{"formula": "NbW6CN6", "sg": "P3m1", "case": "As-on-N substitution (site 4 of 6), 16.7% As substitution", "xc": "DFT-r2SCAN", "lattice constant a [Å]": 2.916, "lattice constant c [Å]": 20.96, "mean distance from the doped site to its 6 nearest neighbours [Å]": 2.590, "change in volume per atom [%]": 7.060}